First-principles data

Compound & Space group & System & Functional & Remark & Substitution energy [eV] \\
\hline
CaO3Sn & R-3 & Sc replacing Sn, substituted fraction x = 1/8 & LDA & doubtful: it includes the strain energy of another functional's geometry & -2.01 \\
NiRuW2 & P4/mmm & Cu replacing Ru, substituted fraction x = 1/8 & vdW-DF-C09 & doubtful: it includes the strain energy of another functional's geometry & 0.88 \\
trigonal Se & - & Sb at a substitutional site, substituted fraction x = 1/27 & rev-vdW-DF2 & doubtful & -0.02 \\
N4NbTa2V & P-6m2 & Mn replacing vanadium, substituted fraction x = 1/4 & PBEsol & doubtful & 2.46 \\
Br6ReTl2 & C2/m & Te replacing Br (site 1 of 2), substituted fraction x = 1/24 & r²SCAN & not the ground state; doubtful: it includes the strain energy of another functional's geometry & 1.88 \\
S8V5 & C2/m & Mo replacing vanadium (site 2 of 3), substituted fraction x = 1/10 & r²SCAN & doubtful: the cells may be in different spin or electronic states, so their differences needn't come from the stated change & 0.35 \\
Ga7InSe6Te2 & P1 & S replacing Te (next to 1 Ga and 2 In), substituted fraction x = 1/4 & rVV10 & - & -1.01 \\
chalcopyrite-type P2SnZn & - & Cu replacing Zn, substituted fraction x = 1/8 & HSE06 & doubtful: it includes the strain energy of another functional's geometry & 1.34 \\
Al2Ca2O5 & Ima2 & Y replacing Ca, substituted fraction x = 1/8 & PBEsol & - & 0.77 \\
Sr3Al2O6 & I4/mmm & P substituting for O (next to 2 Al), 1 in 24 & r²SCAN & - & 7.85 \\
Hf2S4Se2Ti & P-3m1 & Bi replacing Se, substituted fraction x = 1/8 & HSE06+D3(BJ) & doubtful: it includes the strain energy of another functional's geometry & 2.88 \\
Cu3Au-type Pt3Sn & - & Li replacing Sn, substituted fraction x = 1/8 & PBEsol & - & -0.05 \\
CsLiMgS2 & C2/m & Te replacing S (5-fold site), substituted fraction x = 1/12 & r2SCAN+rVV10 & - & 1.64 \\
AuHf3N & R-3m & C replacing N, substituted fraction x = 1/7 & MACE-MPA-0 (machine-learned potential) & - & 2.12 \\
Ga2InN3 & Pmn2_1 & Sn replacing In, substituted fraction x = 1/4 & LDA & doubtful: it includes the strain energy of another functional's geometry & 1.03 \\
BiSe2 & P-1 & Si replacing Bi, substituted fraction x = 1/12 & rev-vdW-DF2 & doubtful: it includes the strain energy of another functional's geometry & 1.05 \\
Ga5In2P7 & Cm & Cd replacing In (site 2 of 2), substituted fraction x = 1/4 & PBEsol & doubtful: it relaxed to a cell whose proportions differ from the given one's by over 8% & 0.83 \\
TiAu3Zn2 & P4/mmm & Li substituting for Zn, 1 in 8 & r²SCAN & - & -0.73 \\
cubic GaN & - & vanadium replacing Ga, substituted fraction x = 1/16 & PET-OMat-S+D3(BJ) (machine-learned potential) & - & 0.63 \\
BBr2O3RbZn2 & R32 & S replacing Br, substituted fraction x = 1/8 & LDA & doubtful: it includes the strain energy of another functional's geometry & 2.98 \\
BaNb2O6 & Pbam & Re substituting for Nb, 1 in 8 & PET-OMat-S (machine-learned potential) & - & 4.54 \\
As2Li4Sr & R-3m & Bi replacing As, substituted fraction x = 1/14 & BLYP+D3 & doubtful: it includes the strain energy of another functional's geometry & 1.19 \\
V2TiMoO8 & Cmm2 & F substituting for O (site 3 of 4), 1 in 16 & r2SCAN+D3(BJ)-ATM & doubtful: it includes the strain energy of another functional's geometry & -1.00 \\
SeO2 & Pmc21 & Bi substituting for Se (site 2 of 2), 1 in 8 & MS0 & doubtful: it includes the strain energy of another functional's geometry & -0.14 \\
BCaCuN & P4/nmm & Pb replacing Ca, substituted fraction x = 1/8 & SevenNet-0 (machine-learned potential) & doubtful: it relaxed to a cell whose proportions differ from the given one's by over 8% & 3.79 \\
AlTa & I4_1/amd & Ga replacing Al, substituted fraction x = 1/18 & r2SCAN+SOC & - & 0.14 \\
MgTi2O4 & R3m & Se substituting for O (site 4 of 4), 1 in 16 & HSE06 & doubtful: the cells may differ in a second way, such as a distortion that only some of them made, so their differences needn't come from the stated change & 4.59 \\
KNa2O4V & I-42m & Hg replacing Na, substituted fraction x = 1/8 & HSE06 & - & 3.80 \\
Ba5La3S8 & R-3m & Br substituting for S (next to 4 Ba and 2 La), 1 in 16 & r²SCAN & - & 1.24 \\
Zr6RhSn & Pm-3 & Au substituting for Rh, 1 in 4 & PBEsol & - & -0.46 \\
Na2SbScSe4 & P2/m & Ge replacing Sb, substituted fraction x = 1/4 & LDA & doubtful: it includes the strain energy of another functional's geometry & 0.35 \\
Mo7N8Ru & P3m1 & C replacing N (site 4 of 4), substituted fraction x = 1/16 & HSE06 & doubtful: it includes the strain energy of another functional's geometry & 0.97 \\